According to r2SCAN+rVV10, the RhAl(110)/w-AlN(0001)/RhAl(110) heterostructure under short-circuit boundary conditions (8 cation planes thick, CsCl-type RhAl strained to fit the film, abrupt single-domain model, polarized from bottom to top, with one N moved from the film's outermost layer into the electrode at the bottom interface, one per 83 Å², neutral cell) (remark: not checked against measurements; the electrode is strained by up to 6.4%; an electrode reconstructed) has an energy with that N displaced into the electrode, relative to leaving it in place of 2.74 eV, an electron donation from the defect to the bottom electrode (BE) atoms by Bader partitioning of -0.21, a Bader electron transfer ΔN (defect → top-electrode atoms) of -0.17, a Bader charge of the displaced N of -2.03 e and a penetration depth of the moved N into the electrode, measured from its first metal plane of 0.52 Å.
According to r2SCAN+rVV10, the Rh(111)/wz-Al0.67Sc0.33N(0001)/Rh(111) heterostructure under short-circuit conditions (8 cation planes thick, ordered alloy with zigzag chains of the rarer cation, fcc Rh strained to fit the film, abrupt single-domain model, polarized from bottom to top, with one N moved from the film's outermost layer into the electrode at the bottom interface, one per 83 Å², neutral cell) (remark: not checked against measurements) has an energy with that N displaced into the electrode, relative to leaving it in place of 2.59 eV, an electron donation from the defect to the bottom electrode (BE) atoms by Bader partitioning of 0.71, a Bader electron transfer ΔN (defect → top-electrode atoms) of -0.03, a Bader charge of the displaced N of -0.84 e and a penetration depth of the moved N into the electrode, measured from its first metal plane of 1.08 Å.